the transition state of the gas-phase ligand exchange RhF6 + BCl3 → RhClF5 + BCl2F, quartet path; ωB97X-D3(BJ); d(B–F) of the forming bond 1.34 Å; Mayer bond order between the bond-forming B and F atoms 1.17
reaction Ru(acac)2(CO)2* → Ru(acac)(CO)2* + acac* on Al-terminated RuAl(100) precovered with 1.9 CH3CH(CH2)CH3 per nm², 1.61 nm² cell, acac: acetylacetonate; r2SCAN+rVV10//rev-vdW-DF2 (remark: the same calculation in rev-vdW-DF2 missed its lab check on clean surfaces' barriers; any barrier to entering the layer is left out); E_a,app (from the gas-phase reactant) -4.14 eV
a Si vacancy near the interface of SiO2 on Si(111), 0.9 Å into the Si from interface 1, at a site bonded to 1 O + 3 Si; TASK (remark: one site in one model; includes a wider rearrangement of the stack; the carrier is trapped on other atoms nearby; its rebonding leaves an atom further out short of a bond; a broken-symmetry spin state; the same calculation in HSE06 missed its lab check); Hubbard U of the defect level, U_eff, with q = -1 as the middle charge state 0.71 eV
interstitial H in amorphous Ga2O3, 180-atom sample no. 5; HISS + transition-state theory with r2SCAN prefactors (remark: a learned potential made the glass; the activation energy is too high, to judge by measurements); activation energy for defect diffusion (charge +1, 100–400 °C) 1.33 eV; common logarithm of the pre-exponential diffusion constant D₀ in cm² s⁻¹, charge state +1, 100 to 400 °C -1.6
amorphous Ga-Zn oxide (Ga:Zn = 1:2), O atom (neighbours Ga at 1.81 Å (which has 4 O), Zn at 1.91 Å (4 O), Zn at 1.93 Å (4 O); 3.76 Å from the defect) at an O vacancy (charge 0; the missing O was bonded to 2 Ga and 1 Zn; nearest metals Ga at 1.6 Å, Ga at 1.6 Å, Zn at 2.9 Å, Zn at 3.4 Å and Zn at 3.4 Å), 1 eV broadening, energy scale calibrated to ZnO's measured peak; r2SCAN with a full core hole (remark: such values missed their lab check; a learned potential made the glass; includes a lasting rearrangement of the glass); O K-edge absorption onset at a cross section of 0.25 Mb 532.40 eV; spectral centroid E_c of the oxygen K-edge absorption in the range 528 to 548 eV 538.69 eV; O K-edge XANES peak energy (peak 1 of 2) 535.5 eV; E_peak (O K-edge XAS, 2nd of 2 peaks) 543.4 eV
amorphous In-Ga-Zn-O (In:Ga:Zn = 1:3:2), Ga atom (neighbours O at 1.81, 1.83, 1.91 and 1.95 Å; nearest metal Zn at 2.96 Å; 3.86 Å from the defect) at interstitial H (charge +1; as a hydroxyl; nearest metals Ga at 2.3 Å, Ga at 2.4 Å, Zn at 2.5 Å, Zn at 2.9 Å and Ga at 3.1 Å); HSE06 on r2SCAN geometries (remark: such values missed their lab check; a learned potential made the glass; includes a lasting rearrangement of the glass; the sign means little, as η is near 1); ⁷¹Ga C_Q -21.9 MHz; asymmetry parameter of the nuclear quadrupole interaction 0.95
bare monoclinic ZrO2(001), ordered monolayer of the carboxylic acid C19H38O2 (R-COOH → RCOO* + H*, R = octadecyl, H* on a surface anion), 3.73 molecules per nm², 1 per cell; optB88-vdW on rev-vdW-DF2 geometries (remark: not checked against measurements; the surface may rebuild to a lower form; includes a rearrangement of the surface); monolayer formation energy per molecule from the uncoated substrate and the vapor (negative values favorable) -4.43 eV
acid dissociation [Sc(C2H5NO2)(OH)(H2O)4]²⁺ ⇌ [Sc(C2H4NO2)(OH)(H2O)4]⁺ + H⁺ in water, ligand, in any protonation state: glycinate; DLPNO-CCSD(T)/CBS//B3LYP-D4 plus ωB97M-V/SMD solvation with no outer waters and a literature proton hydration energy (remark: the same calculation in ωB97M-V/SMD missed its lab check; the method's mean absolute error on like measurements is 4.4 log units); pKa (25 °C) 4.3
amorphous InGaZnO4 with 6.9 OH per nm², O atom (in C3H10NOSn; bonded to H and Sn, and to Ga of the surface) of the adsorbed product of the step O-SnMe(NMe2)2* + H2O → O-SnMe(NMe2)(OH)* + HNMe2 (earlier: SnMe(NMe2)3 binds at O-H and loses NMe2 as HNMe2), coverage 0.86 per nm²; PBEsol ΔSCF on r2SCAN+rVV10 geometries (remark: not checked against measurements; one small patch, and a learned potential made the glass; the surface is metastable, as it has a lower form; the product may have lower forms); O 1s core-level shift with respect to O bound to 2 H atoms in gaseous H2O -3.56 eV
IrCl(CO)3(ads) → Ir(CO)3(ads) + Cl(ads) on Ir(111) at a Cl precoverage of 6.8 nm⁻², 1.03 nm² cell; harmonic transition-state theory on RPBE//rev-vdW-DF2 (remark: the barrier may be too high, as the path starts above the reactants' lowest state; the saddle has no imaginary mode on a rigid slab; may be too fast, as any rise to the separated fragments isn't counted; the reactant is unbound in this method, so this means little); log10 k_fwd (s⁻¹) at 200 °C 5.4; log10 k_fwd (s⁻¹) at 300 °C 6.7; log10 k_fwd (s⁻¹) at 400 °C 7.6
Al3Ru2 [I4/mmm], Ta diffusing by the vacancy mechanism, starting from Ta on Ru's site and a vacancy of Ru, whose lowest pair has Ta moved to Al's site; optB86b-vdW on r2SCAN geometries (remark: the same calculation in r2SCAN missed its lab check; an upper bound); extrinsic diffusion activation energy (fixed vacancy concentration) 2.98 eV
hydroxylated (0001) surface of α-Al2O3 with OH coverages of 5.1 nm⁻² (terminal) and 5.1 nm⁻² (bridging), C atom (bonded to 3 H and O) of intact adsorbed MeOH, coverage 0.73 per nm²; r2SCAN+rVV10 (remark: a bond of the surface opens); C-H bond distance 1.09 Å; C-O bond distance 1.45 Å; height above the topmost non-hydrogen atom of the adsorbate-free surface 1.1 Å